At the r²SCAN+rVV10 level, a (110) slab of Hg₂GeSe₄ [Pc, No. 7] shows a surface energy γ of 0.41 J/m².
At the DFT (r2SCAN) level, a (101̄1) slab of V₃CoBe₃B₂ [P6̄2m, No. 189] (no spin) shows a surface energy γ of 3.39 J/m².